Computed values

According to GGA-PBEsol, a perovskite (SrTiO3)_4 cell with 1 O missing and Y occupying 2 of the Ti positions (unstressed, most stable arrangement identified, Pm space group) (remark: not checked against measurements) has a wavenumber of the lowest-lying optic mode at the Brillouin-zone centre (19-atom cell, no LO–TO splitting) of 60 cm^-1 and a highest Γ-point optical phonon frequency (19-atom cell, without LO-TO splitting) of 764 cm^-1. According to r2SCAN-D4/SMD//B3LYP-D4, the aqueous cleavage of the Hf-O bond of Hf(OH)3-OHf(OH)3 (a cluster model of HfO2) by HF with H3O⁺ (3 further explicit waters, etchant at 1 mol/L, its parts already together, a path on which the metal first binds the new group) (remark: this method missed its lab check; the metal has fewer neighbors than in many solids, so may react far more easily than its film; the metal may hold too few waters; ωB97M-V's barriers on metals are below measured ones; forms with a further bridge, which can be much lower, were left out) has a Gibbs free energy barrier at 25 °C (largest rise from the reactants or any preceding minimum) of 60.4 kJ mol⁻¹ and a decadic logarithm of the Eyring–Polanyi rate per bond in s⁻¹ at 25 °C with the pre-formed etchant complex at 1 mol dm⁻³ of 2.2.